First-principles data

[optB86b-vdW] Ca2Cu2PAs [P-6m2] (remark: doubtful: it includes the strain energy of another functional's geometry): heat of formation = -0.88 eV atom⁻¹